Computed values

[r2SCAN] In₃Sb in Pmm2: density of electronic states g(E) within roughly 0.2 eV on either side of the Fermi level = 0.462 states/eV per atom, mean Fermi speed = 8.878 10⁵ m/s
[PBEsol] Ge₃Si₃N₈ in P6̄, (0001)-plane biaxial strain: -0.8%: unit-cell edge length a = 7.771 angstrom, lattice parameter c = 3.005 angstrom, density = 4.377 g/cm^3, mean nearest-neighbour (NN) spacing = 1.759 angstrom, smallest first-neighbour distance of silicon = 1.727 angstrom, longest Si–neighbour distance in the first coordination sphere = 1.753 angstrom
[PBEsol] ZrGeSiO₆ in P2: mean atomic volume = 18 Å³ per atom
[PBEsol] Mg4GeSiO8 in F-43m: mean atomic volume = 10 Å³ per atom